Task: estimate the RPA@PBEsol//r2SCAN+rVV10 result for pyridine adsorbed on dried amorphous SiO2, with strained, exposed Si and 1.4 free OH per nm² (not dissociated, surface concentration 0.69E14 cm-2) (remark: the same calculation in CCSD(T)-corrected RPA+rSE missed its lab check; one small patch, and a learned potential made the glass; the surface is metastable, as it has a lower form).
Answer: electronic adsorption energy ΔE_ads, exothermic negative -1.74 eV